Simulation summary

Crystal  Space group  System  Theory  Near-Fermi-level density of states (DOS, window half-width ≈ 0.2 eV) [states/eV per atom]
In₄SbTe₃ (100) surface  I4/mmm  12.3 Å film  LDA  0.377
La₂YNi₂B₂N₃ (100) surface  I4/mmm  7.3 Å film  PBEsol  0.493